First-principles data

stannite Cu$_2$CdGeTe$_4$ was studied in r2SCAN+rVV10, quasi-harmonic to first order, where its r²SCAN orientation-averaged coefficient of linear thermal expansion at 300 K equals 9.2 ppm/K, its r2SCAN average linear TEC in the range 300–1000 K equals 9.6 ppm/K, its r2SCAN-calculated mean Grüneisen constant at 300 K equals 1.04 and its (∂P/∂T)_V at 300 K (r2SCAN) equals 1.47 MPa/K. Within r2SCAN, quasi-harmonic to first order, cubic Ti$_3$InN [Pm$\bar{3}$m] is found to have a r²SCAN orientation-averaged coefficient of linear thermal expansion at 300 K of 5.3 ppm/K, a r2SCAN average linear TEC in the range 300–1000 K of 5.8 ppm/K, a r2SCAN-calculated mean Grüneisen constant at 300 K of 0.94 and a (∂P/∂T)_V at 300 K (r2SCAN) of 2.34 MPa/K. Within r2SCAN, quasi-harmonic to first order, MAX-phase Ti$_2$GaN is found to have a r²SCAN orientation-averaged coefficient of linear thermal expansion at 300 K of 8.0 ppm/K, a r2SCAN average linear TEC in the range 300–1000 K of 9.3 ppm/K, a r2SCAN-calculated mean Grüneisen constant at 300 K of 1.53 and a (∂P/∂T)_V at 300 K (r2SCAN) of 4.01 MPa/K. Within r2SCAN, quasi-harmonic to first order, corundum-type Mg4Ta2O9 [P-3c1] is found to have a r²SCAN orientation-averaged coefficient of linear thermal expansion at 300 K of 8.1 ppm/K, a r2SCAN average linear TEC in the range 300–1000 K of 9.8 ppm/K, a r2SCAN-calculated mean Grüneisen constant at 300 K of 1.35 and a (∂P/∂T)_V at 300 K (r2SCAN) of 3.82 MPa/K. hexagonal AlHf$_3$N$_2$ [P6$_3$/mmc] was studied in r2SCAN, quasi-harmonic to first order, where its r²SCAN orientation-averaged coefficient of linear thermal expansion at 300 K equals 7.1 ppm/K, its r2SCAN average linear TEC in the range 300–1000 K equals 8.0 ppm/K, its r2SCAN-calculated mean Grüneisen constant at 300 K equals 1.64 and its (∂P/∂T)_V at 300 K (r2SCAN) equals 3.99 MPa/K.